First-principles data

Calculations on a film of cubic ScPd3 (111) on fcc platinum (111) with r2SCAN+rVV10 yield a work of separation W_sep of 4.31 J/m^2, a shortest interatomic distance across the interface of 2.78 Å and a work function difference (ScPd3 minus Pt) of -1.33 eV.

Calculations on a film of bcc cesium (110) on rhombohedral RbSmO2 (0001) with r2SCAN+rVV10 yield a shortest interatomic distance across the interface of 4.95 Å and an interfacial dipole of 0.570 eV.

Calculations on a film of hexagonal molybdenum diselenide (0001) on zircon-type hafnium silicate (100) with r2SCAN+rVV10 with HSE06 band edges yield a valence band step from HfSiO4 to MoSe2 of 3.46 eV and a conduction band step from HfSiO4 to MoSe2 of -2.43 eV.

Calculations on a film of tetragonal copper dialuminide (101) on tetragonal K2HgO2 (101), fit 4 with r2SCAN+rVV10 (remark: this method failed a lab check: work of separation) yield a work of separation W_sep of 0.995 J/m^2.

With r2SCAN+rVV10, we obtain for Fm-3m Au(111) on R-3m RbLaSe2(10-14), fit 2 (remark: this method failed a lab check: work of separation) a work of separation W_sep of 0.831 J/m^2.

With r2SCAN+rVV10, we obtain for P-3m1 CaMg2Bi2(0001) on P21/c Ca3WO6(001) a work of separation W_sep of 1.36 J/m^2, a shortest interatomic distance across the interface of 1.93 Å and an interfacial dipole of 1.85 eV.

With r2SCAN with HSE06 band edges, we obtain for a zirconium diboride contact on zinc telluride (110) (remark: this method failed a lab check: a barrier's change between two contacts on one III–V crystal; this method failed a lab check: a barrier's change between two nitrides or other such compounds on Si or Ge) a φBn of 1.21 eV and a φBp of 0.752 eV.

Calculations on bilayer Sb2AsS2 with r2SCAN+rVV10 yield an ideal work of separation of 0.491 J/m^2, an in-plane interlayer spring constant per unit area (k∥) of 27.2 GPa/nm and an interlayer gap d_gap (nucleus to nucleus) of 2.51 Å.